Formula; Symmetry; Case; Theory; Remark; Result
tetragonal NdPaO4; I41/amd, #141; -; r2SCANh; 4f levels left out; "calculated least direct gap 4.26 eV; calculated band gap with spin-orbit coupling 3.95 eV"
NaNb2CO2; P63/mmc; -; r²SCAN; -; "shear modulus 91 GPa; Young's modulus 231 GPa"
rhombohedral CaLa3Rh4O14; R-3m, #166; double counting: following, bands: r2scan, kelvin: 600; r2SCAN+DMFT at 600 K, paramagnetic, with an assumed rate for phonons; -; resistivity at 600 K by DMFT 382 μΩ cm
CdSbP; P41212; -; HSE06; -; energy of formation -0.07 eV/atom
PdBe2; R-3m; spin-orbit: if heavy; r²SCAN; -; "logarithmic mean energy of the phonons that couple 24.9 meV; London penetration depth without defects in r2SCAN, with any correction for spin-orbit coupling 49 nm; coherence length without defects in r2SCAN, with any correction for spin-orbit coupling 1094 nm; product of λ and the phonons' mean square energy in r2SCAN, with any correction for spin-orbit coupling 668 meV²"
triclinic Be12GeB6; P1, #1; -; r²SCAN; -; "density 2.68 g/cm³; energy above competing phases 74 meV/atom; cohesive energy 4.54 eV/atom; states at Fermi level 0.10 per eV per atom"
trigonal Pb2As; P-3m1, #164; -; optB86b-vdW; -; net moment 0.00 μB/atom
tetragonal MgBeS2; I-42d, #122; -; r2SCAN+rVV10; -; "density 2.24 g/cm³; energy above competing phases 76 meV/atom; cohesive energy 4.36 eV/atom"